DFT results

crystal	space group	theory	formation energy [eV/atom]
Cu2MgSiS4	I-42m	PET-OMAD-S (machine-learned potential)	-0.75
Mg2Cu3As	R-3m	DFT (PBEsol)	-0.18
LaTi2Si2N	I4/mmm	DFT (PBEsol)	-0.69
Zr2ZnN	Cmcm	r2SCAN meta-GGA	-1.15